First-principles data

[LAK with a full core hole on r2SCAN geometries] amorphous InGaZnO4 (cooled at 270 K/ps), O atom (neighbours Ga at 1.81 Å (which has 4 O), Zn at 1.95 Å (5 O), In at 2.14 Å (5 O)), defect-free, quenched sample 6, 1 eV broadening, energy scale calibrated to ZnO's measured peak (remark: such values missed their lab check; a learned potential made the glass): O K-edge onset energy (σ = 0.25 Mb) = 531.75 eV, E_centroid (O K-edge XAS, 528–548 eV) = 538.62 eV, energy position of peak 1 of 2 in the O K-edge X-ray absorption near-edge structure = 533.6 eV, O K-edge absorption peak energy (2nd of 2 peaks) = 538.7 eV
[r2SCAN with half a core hole] a-In-Zn-O (cation ratio In:Zn = 1:2), O atom (neighbours Zn at 1.95 Å (which has 4 O), Zn at 1.96 Å (4 O), Zn at 2.01 Å (4 O), In at 2.28 Å (7 O)), quenched structure 3, no defects, broadening of 1 eV, energy axis shifted so the ZnO peak matches experiment (remark: such values missed their lab check; a learned potential made the glass): O K-edge onset energy (σ = 0.25 Mb) = 531.57 eV, E_centroid (O K-edge XAS, 528–548 eV) = 538.70 eV, energy position of peak 1 of 2 in the O K-edge X-ray absorption near-edge structure = 534.0 eV, O K-edge absorption peak energy (2nd of 2 peaks) = 538.0 eV
[r2SCAN with half a core hole] a-In-Ga-O (cation ratio In:Ga = 1:5), O atom (neighbours Ga at 1.85 Å (which has 4 O), Ga at 1.92 Å (5 O), Ga at 1.94 Å (4 O)), quenched structure 2, no defects, broadening of 1 eV, energy axis shifted so the ZnO peak matches experiment (remark: such values missed their lab check; a learned potential made the glass): O K-edge onset energy (σ = 0.25 Mb) = 533.20 eV, E_centroid (O K-edge XAS, 528–548 eV) = 539.58 eV, energy position of peak 1 of 2 in the O K-edge X-ray absorption near-edge structure = 534.8 eV, O K-edge absorption peak energy (2nd of 2 peaks) = 545.2 eV